First-principles data

When C on O's site next to Ti on Zr's site in monoclinic ZrO2 (P21/c) (charge -1, spin 1/2, on the O site with 4 Zr at a mean 2.21 Å, about C1 symmetry, nucleus: Zr with 6 O at 2.04 to 2.32 Å and 1 C at 2.26 Å, 2.26 Å from the atom with the most spin) is calculated with r²SCAN on HSE06 geometries (remark: not checked against measurements; this charge is never the stable one), the quadrupole interaction constant eQV_zz/h for zirconium-91 is -25.9 MHz.
When a substitutional Pt impurity at the Hf site in ordered Hf0.5Zr0.5O2 (Pc, #7) (polar orthorhombic phase, Hf and Zr in alternate (001) planes, charge -3, spin 1/2, about C1 symmetry, nucleus: Zr with 7 O at 2.02 to 2.33 Å and 1 Pt at 2.77 Å, 2.77 Å from the atom with the most spin) is calculated with PBEsol on HSE06 geometries (remark: not checked against measurements; this charge is never the stable one), the quadrupole interaction constant eQV_zz/h for zirconium-91 is -34.6 MHz.